When the (001) surface of Ba2Al6O11 (space group Pnnm) (top layer AlO2 (out of AlO4), then Ba4Al2O6, from the bulk band edges) is calculated with r2SCAN, the electron affinity is 0.36 eV.

We ran r2SCAN on the (10-10) surface of MoNiP (space group P-62m) (ending in Mo over P) and found that its work function is 4.20 eV.

When the (10-1) surface of NaPTeO5 (space group P-1) (ending in Na over O, from the bulk band edges) is calculated with HSE06, the ionization potential is 5.54 eV.

When the (110) surface of CdBeS2 (space group Pmc21) (top layer CdBeS, then S, from the bulk band edges) is calculated with r2SCAN, the ionization potential is 5.97 eV.